First-principles data

According to r2SCAN meta-GGA, Cs₂ScLuS₄ (P-3m1) has a volume of 26.8 Å³ per atom.

According to r2SCAN+D4, Cu₂AlInSeSTe₂ (P1) has a calculated band gap E_g of 0.70 eV.

According to rVV10, CaThI2Br4 (C2) has an average electron effective mass of 1.15 m_0.

According to DFT-LDA, LaZrB₄ (P6/mmm) has a bulk modulus B_0 of 191 GPa.